NbI2Br2 in P-1; HSE06; computed band gap 1.5 eV
SnPtBr8 in P2; vdW-DF-cx; energy of formation -0.4 eV/atom
Cr2CuRbO8 in C2/m; r²SCAN; density 3.49 g/cm³; energy above competing phases 27 meV/atom; cohesive energy 4.49 eV/atom
SnPtBr6 in R-3; rev-vdW-DF2; volume 29 Å³/atom